Computed values

In<sub>7</sub>GaO<sub>12</sub> in C2/c, No. 15, chlorine at the oxygen position (Cl<sub>O</sub>), 8f (0.13, 0.37, 0.04), growth conditions giving the lowest defect formation energy
functional: r2SCAN with HSE06 band edges
formation energy with Fermi level at valence band top (charge +1): -1.10 eV
formation energy with Fermi level at valence band top (charge 0): 1.54 eV

Cu<sub>2</sub>ZnGeTe<sub>3</sub>S in Cm, No. 8, fluorine at the sulfur position (F<sub>S</sub>), under the most favorable growth conditions for the defect
functional: r2SCAN+rVV10 with HSE06 band edges
formation energy with Fermi level at valence band top (charge -1): 1.63 eV

LaBi<sub>3</sub>Te<sub>6</sub> in P2<sub>1</sub>/m, No. 11, zirconium at the lanthanum position (Zr<sub>La</sub>), under the most favorable growth conditions for the defect
functional: r2SCAN+rVV10 with HSE06 band edges
formation energy with Fermi level at valence band top (charge +2): 0.50 eV
formation energy with Fermi level at valence band top (charge +1): 0.35 eV
formation energy with Fermi level at valence band top (charge 0): 1.23 eV
formation energy with Fermi level at valence band top (charge -1): 2.57 eV

ZrCuSiAs-type LaZnAsO in P4/nmm, O vacancy, in the growth that favours it most
functional: r2SCAN with HSE06 band edges
remark: further charges may be stable
formation energy with Fermi level at valence band top (charge +2): -0.07 eV
formation energy with Fermi level at valence band top (charge +1): 0.46 eV

Bi<sub>4</sub>Cu<sub>4</sub>S<sub>9</sub> in Pnma, No. 62, selenium at the sulfur position (Se<sub>S</sub>), 4c site (0.03, 0.25, 0.88), most favorable growth conditions for this defect
functional: r2SCAN with HSE06 band edges
formation energy with Fermi level at valence band top (charge 0): 0.07 eV

Mg<sub>3</sub>HgS<sub>4</sub> in P-43m, No. 215, sulfur vacancy (V<sub>S</sub>), under the most favorable growth conditions for the defect
functional: r2SCAN with HSE06 band edges
remark: further charges may be stable
formation energy with Fermi level at valence band top (charge +2): -0.50 eV
formation energy with Fermi level at valence band top (charge +1): 1.45 eV
formation energy with Fermi level at valence band top (charge 0): 2.42 eV

Ba<sub>2</sub>HfO<sub>4</sub> in I4/mmm, No. 139, interstitial oxygen (O<sub>i</sub>), under the most favorable growth conditions for the defect
functional: r2SCAN with HSE06 band edges
formation energy with Fermi level at valence band top (charge 0): 1.57 eV
formation energy with Fermi level at valence band top (charge -1): 4.38 eV
formation energy with Fermi level at valence band top (charge -2): 6.52 eV

MgCuAs in P4/nmm, No. 129, arsenic vacancy (V<sub>As</sub>), under the most favorable growth conditions for the defect
functional: r2SCAN with HSE06 band edges
remark: further charges may be stable
formation energy with Fermi level at valence band top (charge +1): 2.40 eV
formation energy with Fermi level at valence band top (charge 0): 2.62 eV

LaCuSe<sub>2</sub> in P2<sub>1</sub>/c, No. 14, zirconium at the lanthanum position (Zr<sub>La</sub>), under the most favorable growth conditions for the defect
functional: r2SCAN with HSE06 band edges
remark: further charges may be stable
formation energy with Fermi level at valence band top (charge +1): 0.36 eV
formation energy with Fermi level at valence band top (charge -1): 3.49 eV

CaAl4O7 in C2/c, F on O's site, site 8f at 0.12 0.25 0.65, in the growth that favours it most
functional: r2SCAN with HSE06 band edges
formation energy with Fermi level at valence band top (charge +1): -2.78 eV
formation energy with Fermi level at valence band top (charge -1): 7.15 eV

Mg<sub>5</sub>SeS<sub>4</sub> in I4/mmm, No. 139, iron at the magnesium position (Fe<sub>Mg</sub>), Wyck. 2a, frac. coords. 0 0 0, most defect-favoring growth limit
functional: r2SCAN with HSE06 band edges
formation energy with Fermi level at valence band top (charge +3): -0.76 eV
formation energy with Fermi level at valence band top (charge +2): -0.88 eV
formation energy with Fermi level at valence band top (charge +1): -0.69 eV
formation energy with Fermi level at valence band top (charge 0): 0.54 eV
formation energy with Fermi level at valence band top (charge -1): 3.58 eV

Rb<sub>3</sub>Tl<sub>2</sub>I<sub>5</sub> in C2/m, No. 12, barium at the thallium position (Ba<sub>Tl</sub>), under the most favorable growth conditions for the defect
functional: r2SCAN+rVV10 with HSE06 band edges
formation energy with Fermi level at valence band top (charge +1): -1.71 eV
formation energy with Fermi level at valence band top (charge 0): 1.96 eV

HfO2 in Pca21, La on Hf's site, in the growth that favours it most
functional: r2SCAN with HSE06 band edges
formation energy with Fermi level at valence band top (charge +1): 2.96 eV
formation energy with Fermi level at valence band top (charge 0): 2.97 eV
formation energy with Fermi level at valence band top (charge -1): 3.79 eV

SrGa<sub>2</sub>Si<sub>2</sub>O<sub>8</sub> in P2<sub>1</sub>/c, No. 14, fluorine at the oxygen position (F<sub>O</sub>), lattice site 4e (0.27, 0.64, 0.01), growth environment where the defect forms most readily
functional: r2SCAN with HSE06 band edges
formation energy with Fermi level at valence band top (charge +1): -2.25 eV
formation energy with Fermi level at valence band top (charge 0): 2.57 eV
formation energy with Fermi level at valence band top (charge -1): 6.59 eV

BeCN<sub>2</sub> in I-42d, No. 122, interstitial lithium atom (Li<sub>i</sub>), host decomposition products as atomic reservoirs
functional: r2SCAN with HSE06 band edges
formation energy with Fermi level at valence band top (charge +1): -1.25 eV

CuAlBr<sub>4</sub> (copper(I) tetrabromoaluminate) in P-42c, No. 112, selenium at the bromine position (Se<sub>Br</sub>), host decomposition products as atomic reservoirs
functional: r2SCAN+rVV10 with HSE06 band edges
remark: further charges may be stable
formation energy with Fermi level at valence band top (charge 0): 1.06 eV
formation energy with Fermi level at valence band top (charge -1): 2.93 eV

Sc2Se3 in Fddd, Sc vacancy, site 16g at 0.12 0.12 0.38, in the growth that favours it most
functional: r2SCAN with HSE06 band edges
remark: further charges may be stable
formation energy with Fermi level at valence band top (charge +1): 1.84 eV
formation energy with Fermi level at valence band top (charge -1): 2.52 eV
formation energy with Fermi level at valence band top (charge -3): 3.48 eV

NaCl-type calcium selenide, arsenic at the selenium position (As<sub>Se</sub>), under the most favorable growth conditions for the defect
functional: r2SCAN+rVV10 with HSE06 band edges
formation energy with Fermi level at valence band top (charge +3): 1.30 eV
formation energy with Fermi level at valence band top (charge +2): 1.14 eV
formation energy with Fermi level at valence band top (charge +1): 0.72 eV
formation energy with Fermi level at valence band top (charge 0): 1.05 eV
formation energy with Fermi level at valence band top (charge -1): 2.09 eV

SrCaZnP<sub>2</sub> in Cmc2<sub>1</sub>, No. 36, lithium at the strontium position (Li<sub>Sr</sub>), under the most favorable growth conditions for the defect
functional: r2SCAN with HSE06 band edges
formation energy with Fermi level at valence band top (charge 0): 1.47 eV
formation energy with Fermi level at valence band top (charge -1): 1.49 eV

diopside (calcium magnesium metasilicate), silicon vacancy (V<sub>Si</sub>), under the most favorable growth conditions for the defect
functional: r2SCAN with HSE06 band edges
formation energy with Fermi level at valence band top (charge +2): 2.57 eV
formation energy with Fermi level at valence band top (charge +1): 3.33 eV
formation energy with Fermi level at valence band top (charge 0): 5.21 eV
formation energy with Fermi level at valence band top (charge -1): 7.65 eV
formation energy with Fermi level at valence band top (charge -2): 11.58 eV
formation energy with Fermi level at valence band top (charge -3): 15.56 eV

KH<sub>3</sub>Se<sub>2</sub>O<sub>8</sub> in P2<sub>1</sub>/c, No. 14, interstitial hydrogen (H<sub>i</sub>), host decomposition products as atomic reservoirs
functional: r2SCAN with HSE06 band edges
formation energy with Fermi level at valence band top (charge +1): -1.78 eV
formation energy with Fermi level at valence band top (charge 0): 0.69 eV
formation energy with Fermi level at valence band top (charge -1): 3.63 eV

antiperovskite Ca<sub>3</sub>SnO in Pm-3m, No. 221, erbium at the calcium position (Er<sub>Ca</sub>), under the most favorable growth conditions for the defect
functional: r2SCAN with HSE06 band edges
formation energy with Fermi level at valence band top (charge +1): -0.08 eV
formation energy with Fermi level at valence band top (charge 0): 0.28 eV

Cu<sub>2</sub>CdGeSe<sub>3</sub>S in Cm, No. 8, lithium at the cadmium position (Li<sub>Cd</sub>), under the most favorable growth conditions for the defect
functional: r2SCAN with HSE06 band edges
formation energy with Fermi level at valence band top (charge 0): 0.65 eV
formation energy with Fermi level at valence band top (charge -1): 0.69 eV

CdZnTe<sub>2</sub> in P-4m2, No. 115, tellurium-on-cadmium antisite (Te<sub>Cd</sub>), under the most favorable growth conditions for the defect
functional: r2SCAN+rVV10 with HSE06 band edges
formation energy with Fermi level at valence band top (charge +2): 0.97 eV
formation energy with Fermi level at valence band top (charge +1): 1.10 eV
formation energy with Fermi level at valence band top (charge 0): 1.56 eV
formation energy with Fermi level at valence band top (charge -1): 2.92 eV
formation energy with Fermi level at valence band top (charge -2): 4.33 eV